With G₀W₀@HSE06, we obtain for platinum(II) sulfate (P42/m, tetragonal) (start: HSE06) a lowest direct QP gap from one-shot GW starting from HSE06 of 6.21 eV and an excess of the smallest direct quasiparticle bandgap over the fundamental one in one-shot GW from HSE06 of 0.18 eV.